DFT results

Crystal; Space group; Functional; Result
tantalum vanadium boride Ta2V3B6; Cmmm, orthorhombic; DFT (r2SCAN); net moment 0.00 μB per atom
barium tantalum oxide Ba2TaO4; I4/mmm, tetragonal; PBEsol+DMFT at 600 K; magnetic ions' share of the states at the poorer edge of the gap by DMFT, taken as 0 if there is no gap or a wide band sets it 0.00 %
chromium iridium carbide Cr2Ir2C; R-3m, rhombohedral; DFT (r2SCAN); energy of formation -0.08 eV per atom
MnP4O12; Pbcn, orthorhombic; r2SCAN+U; bulk modulus 25 GPa